karrooite (MgTi2O5) [Cmcm], Pt substituting for Ti, 1 in 12 | r²SCAN+D3(BJ) | calculated largest energy gap near the Fermi level 2.384 eV | calculated occupied-unoccupied gap 2.384 eV; vs expt.: undoped MgTi2O5 (Cmcm): band gap 3.6 eV (298 K)
Nb₂Ir₂GaBi [#43], substitutional osmium on the iridium site, 1/8 substitution | r²SCAN | calculated largest energy gap near the Fermi level 0.524 eV | calculated occupied-unoccupied gap 0.000 eV
Bi2InO4F [C2/m], neutral O vacancy (4-fold site), 24-atom cell | r²SCAN | calculated largest energy gap near the Fermi level 1.545 eV | calculated occupied-unoccupied gap 1.545 eV
GeSi3 [P-4m2], As substituting for Ge (site 1 of 2), 1 in 12 | HSE | calculated largest energy gap near the Fermi level 0.829 eV | calculated occupied-unoccupied gap 0.000 eV
AuAsS₄ [#2], neutral sulfur monovacancy (site 2 of 4), 36-atom supercell | rVV10 | calculated largest energy gap near the Fermi level 0.614 eV | calculated occupied-unoccupied gap 0.614 eV
B2PSb [R3m] | r²SCAN+SOC | calculated largest energy gap near the Fermi level 0.352 eV | calculated occupied-unoccupied gap 0.352 eV
Zn₃SSeTe [#44], substitutional chlorine on the selenium site, 1/5 substitution | r²SCAN+D4 | calculated largest energy gap near the Fermi level 1.558 eV | calculated occupied-unoccupied gap 0.000 eV
cubic spinel Ge₃N₄, substitutional sodium on the germanium site (6-fold site), 1/12 substitution | DD-r²SCANH | calculated largest energy gap near the Fermi level 0.699 eV | calculated occupied-unoccupied gap 0.000 eV | total spin magnetic moment of the cell 3 μ_B | maximum spin magnetic moment on a single atom 0.413 μ_B
CdF₂ [#136], substitutional gallium on the cadmium site, 1/8 substitution | HLE17 | calculated largest energy gap near the Fermi level 4.578 eV | calculated occupied-unoccupied gap 0.000 eV; vs expt.: undoped CdF2 (Fm-3m): band gap 8.0 eV (approximate)
Y2ZrO5 [C2/c], neutral Zr vacancy, 32-atom cell | HSE (remark: doubtful: the cell, or its vacuum, may be too small for this result) | calculated largest energy gap near the Fermi level 3.176 eV | calculated occupied-unoccupied gap 1.884 eV | total spin magnetic moment of the cell 2 μ_B | maximum spin magnetic moment on a single atom 0.792 μ_B
PbSnSSe [Cm], neutral Se vacancy (site 2 of 2), 36-atom cell | HSE | calculated largest energy gap near the Fermi level 0.407 eV | calculated occupied-unoccupied gap 0.407 eV
Li₅HF₄ [#166], neutral lithium monovacancy (site 2 of 3), 40-atom supercell | DD-r²SCANH | calculated largest energy gap near the Fermi level 5.916 eV | calculated occupied-unoccupied gap 0.000 eV | total spin magnetic moment of the cell 1 μ_B | maximum spin magnetic moment on a single atom 0.158 μ_B